Q: What does r2SCAN+rVV10 give for Ca in place of Pb at the head-to-tail 90° domain wall on (101) in tetragonal PbTiO3 (charge 0, defect at (0, 0, 0) of the non-polar parent's cell, one defect per 89 Å² of wall)?
A: The shortest Ca bond length at the most stable site at the domain wall is 2.42 angstrom, the Bader charge on Ca at the lowest-energy domain-wall site is 1.63 e, the minimum bond length at Ca in the domain where the defect is lowest in energy is 2.41 angstrom and the net Bader charge of Ca in the lower-energy domain is 1.63 e.

Task: estimate the r2SCAN+rVV10 result for Ca-for-Hf substitution at the (010)-plane 180° ferroelectric domain wall in o-phase (Pca2_1) Hf₀.₅Zr₀.₅O₂ (Pbca-like wall with tetragonal mode reversed and polar layers in registry, layered cation order along c, q = -2, defect at (0, 0, 0) in the nonpolar parent cell, one defect per 53 Å² of wall).
Answer: shortest Ca bond length at the most stable site at the domain wall 2.20 angstrom, Bader charge on Ca at the lowest-energy domain-wall site 1.58 e, minimum bond length at Ca in the domain where the defect is lowest in energy 2.20 angstrom and net Bader charge of Ca in the lower-energy domain 1.58 e